Computed values

hexagonal Mg2LaZn3 in P6/mmm, Ni atom occupying a Zn lattice site (NiZn), substituted fraction x = 1/18 by hybrid DFT (HSE06) (remark: doubtful) → substitutional energy 0.32 eV
Ru5Rh in Cm, (010) surface, 6.7 Å film by DFT (r2SCAN) → mean distance to the closest neighbouring atom 2.551 Å, film thickness t from the outermost nuclear positions 5.213 Å, shortest interatomic contact 2.502 Å